{"formula": "amorphous InGaZnO4 of low density (4.75 g/cm³)", "case": "O atom (bonded to 2 Ga and 1 Zn; 2.95 Å from the defect) at an O vacancy holding one H (charge +1; as H on metal; the missing O was bonded to 2 Ga and 1 Zn; nearest metals Zn at 2.0 Å, Ga at 2.5 Å, Ga at 3.3 Å, In at 3.6 Å and In at 3.7 Å)", "xc": "r²SCAN", "remark": "such values missed their lab check; a learned potential made the glass; includes a lasting rearrangement of the glass", "¹⁷O quadrupolar coupling constant C_Q [MHz]": 4.62, "η (EFG)": 0.88}